Computed values

## carbon-depositing step CH3C(CH2)NC* → CH3C(CH2)N* + C* on mixed nickel/silicon-terminated NiSi(111)
RPBE//rev-vdW-DF2 results
remark: not checked against measurements; the surface itself rearranges
reaction energy relative to isolated adsorbed species, without coadsorbate interactions: -0.34 eV